* PdGa5 (I4/mcm): r2SCAN meta-GGA E_form -0.2 eV/atom
* Ru5Ir3 (Cmmm): r2SCAN meta-GGA V/N 14 Å3/atom